Simulation summary

* Ba₂ScPaO₆ (Fm3̄m), (210) surface plane: r²SCAN surface energy γ 1.16 J m⁻²